Calculated properties

Compound  Symmetry  System  Functional  Result
Co7Hf  P-6m2, hexagonal  -  DFT (PBEsol)  enthalpy of formation -0.02 eV/atom
AgAuLa2Mg4  Amm2, orthorhombic  Amm2 ordered phase, 67% dissimilar pairs  MS-PBEl  N(E) within ~0.4 eV of EF 0.630 states/eV per atom